First-principles data

Within r²SCAN+rVV10//rev-vdW-DF2, the AlF2/Rh(211) adsorption system (remark: the same calculation in rev-vdW-DF2 missed its lab check; the slab's lower magnetic state isn't used) is found to have a formation energy (against Al(s), HF(g) and H2(g)) of -4.86 eV.
CH2CHCC* on Al/Rh-terminated RhAl(110) was studied in RPBE//rev-vdW-DF2 (remark: the same calculation in rev-vdW-DF2 missed its lab check), where its formation energy (against CH4(g) and H2(g)) equals 6.56 eV.
Pt(acac) adsorbed on Pt(111) (acac: acetylacetonate) was studied in optB88-vdW//rev-vdW-DF2 (remark: the same calculation in rev-vdW-DF2 missed its lab check), where its formation energy (against Pt(s), CH4(g), H2O(g) and H2(g)) equals 5.14 eV.
Within optB88-vdW//rev-vdW-DF2, Al(CH3CH(CH2)CH3) adsorbed on Al-terminated Al3Ta(110) (remark: the same calculation in rev-vdW-DF2 missed its lab check) is found to have a formation energy (against Al(s), CH4(g) and H2(g)) of 2.28 eV.
an O vacancy near the interface of amorphous Al2O3 on bixbyite In2O3(001) (1.9 Å into the amorphous Al2O3 from interface 1, at a site bonded to 3 Al, Fermi level at the VBM of bixbyite In2O3, against O2 molecules) was studied in HSE (remark: one site in one model; not checked against measurements), where its formation energy (charge 0) equals 5.89 eV.
the CH3C(N)NC/Ir(111) adsorption system was studied in rev-vdW-DF2 (remark: this method missed its lab check), where its formation energy (against CH4(g), NH3(g) and H2(g)) equals 3.94 eV.
Within rev-vdW-DF2, the CHCHCHC/Mo(110) adsorption system (remark: this method missed its lab check) is found to have a formation energy (against CH4(g) and H2(g)) of 2.58 eV.
Within rev-vdW-DF2, cyclic C(CC)CHCHC(CH2)CHCH adsorbed on the Ru(0001) surface (remark: this method missed its lab check) is found to have a formation energy (against CH4(g) and H2(g)) of 7.92 eV.
Mo(NH2)(HF)F2 adsorbed on Mo/N-terminated β-Mo2N(001) was studied in rev-vdW-DF2 (remark: this method missed its lab check; some starts fell apart, so it may be short-lived), where its formation energy (against Mo(s), HF(g), NH3(g) and H2(g)) equals -3.52 eV.
Within HISS, O interstitial near the amorphous Al2O3/amorphous InGaZn4O7 interface (1.4 Å into the amorphous Al2O3 from interface 2, bonded to 2 Al + 1 In at charge +1, bonded to 2 Al + 1 In at charge -2, Fermi level at the VBM of amorphous InGaZn4O7, against O2 molecules) (remark: one site in one model; the defect moves or rebonds away from this site; its depth differs with its charge; not checked against measurements) is found to have a formation energy (charge -1) of 3.54 eV and a formation energy (charge -2) of 5.12 eV.
Within rev-vdW-DF2, CNH/PtSi(011), Si-terminated, axes b < a < c (remark: this method missed its lab check) is found to have a formation energy (against CH4(g), NH3(g) and H2(g)) of 2.71 eV.
Within RPBE//rev-vdW-DF2, CH2CNCH2 on Si-terminated CoSi2(111) (remark: the same calculation in rev-vdW-DF2 missed its lab check) is found to have a formation energy (against CH4(g), NH3(g) and H2(g)) of 5.48 eV.
a Si vacancy near the interface of Si4O5N2 on Si(001) (5.0 Å into the Si from interface 2, at a site bonded to 4 Si, Fermi level at the VBM of Si, against Si) was studied in r²SCAN (remark: one site in one model; a nearby site is lower; a lower state of another sort isn't counted; not checked against measurements), where its formation energy (charge 0) equals 2.68 eV.
OSiO on Si-terminated NiSi2(111) was studied in rev-vdW-DF2 (remark: this method missed its lab check), where its formation energy (against H2O(g), SiH4(g) and H2(g)) equals -2.72 eV.
Within rev-vdW-DF2, Co(CO)(NO)* on Co/Si-terminated CoSi(100) (remark: this method missed its lab check) is found to have a formation energy (against Co(s), CH4(g), H2O(g), NH3(g) and H2(g)) of 2.80 eV.
Within r²SCAN, Cl_O in amorphous In-Ga-Zn-O (In:Ga:Zn = 3:1:1) (O site, original bond lengths 2.07 Å (Zn) and 2.12, 2.16, 2.22 Å (In), Fermi energy at the CBM, relative to ½Cl2 and ½O2) (remark: a learned potential made the glass; not checked against measurements; one site in one model; the ion has left its site, so it's more like an interstitial near a neutral vacancy; in a larger cell the conduction band may take its electrons) is found to have a formation energy (charge -1) of 4.09 eV.
Within r²SCAN, interstitial O in non-crystalline InGaZnO4 (at a site where it rests at charge 0 as a peroxide ion, with O bonded to Ga at 1.84 Å, In at 2.18 Å, and O bonded to Zn at 1.98 Å, Zn at 2.02 Å, Fermi level at the conduction band minimum, against ½O2) (remark: a learned potential made the glass; not checked against measurements, and a related check on crystals missed; one site in one model) is found to have a formation energy (charge 0) of 0.92 eV and a formation energy (charge -2) of -0.83 eV.
B_ad on W(110) was studied in rev-vdW-DF2 (remark: this method missed its lab check), where its formation energy (against BH3(g) and H2(g)) equals -1.21 eV.
Sc(cyclo[CCHCHCHCH]) adsorbed on Sc/Si-terminated ScSi(010) (axes c < a < b) was studied in RPBE//rev-vdW-DF2 (remark: the same calculation in rev-vdW-DF2 missed its lab check; the program warned about an electronic state), where its formation energy (against Sc(s), CH4(g) and H2(g)) equals 6.16 eV.
Within rev-vdW-DF2, IrI/IrSi(011), Si-terminated, axes b < a < c (remark: this method missed its lab check) is found to have a formation energy (against Ir(s), HI(g) and H2(g)) of -0.79 eV.
Within optB88-vdW//rev-vdW-DF2, CHCC on Al-terminated RuAl(100) (remark: the same calculation in rev-vdW-DF2 missed its lab check) is found to have a formation energy (against CH4(g) and H2(g)) of 4.63 eV.
an O vacancy in amorphous In-Ga-Zn oxide (In:Ga:Zn = 1:2:1) (mean over sites, Fermi level at the conduction band minimum, against ½O2) was studied in HSE06 (relaxed in HSE06) (remark: a learned potential made the glass; not checked against measurements), where its formation energy (charge +2) equals 4.04 eV and its formation energy (charge 0) equals 3.59 eV.
Within r²SCAN+rVV10//rev-vdW-DF2, the CHCHCCHC adsorbate on (021)-oriented C49 TiSi2 terminated by its Si plane (lattice constants a < c < b) (remark: the same calculation in rev-vdW-DF2 missed its lab check) is found to have a formation energy (against CH4(g) and H2(g)) of 6.03 eV.
Within r²SCAN, a single H2O inserted into amorphous In-Ga-Zn oxide (1:1:2 cation ratio) as an intact molecule or an OH pair (at a site beside a void where it rests at charge 0 as two hydroxyls, with O bonded to Ga at 1.88 Å, In at 2.18 Å, and O bonded to Zn at 1.99 Å, Ga at 2.06 Å, Zn at 2.09 Å, Fermi level at the conduction band minimum, against water vapour) (remark: a learned potential made the glass; not checked against measurements, and a related check on crystals missed; without dispersion; one site in one model) is found to have a formation energy (charge 0) of -0.79 eV.